DFT results

Cs3RbAu4 in P-3m1; HSEsol; calculated E$_{g}$: 0.0 eV
monoclinic lead dibromide in P2$_{1}$/c; HSEsol; calculated E$_{g}$: 3.4 eV [measured: PbBr2 (Pnma): band gap = 4.23 eV (from exciton spectrum)]
LaBiOSe2 in P4/nmm; r2SCAN meta-GGA; calculated E$_{g}$: 0.9 eV
YRh4Si2 in P42/mnm; DFT (PBE); calculated E$_{g}$: 0.0 eV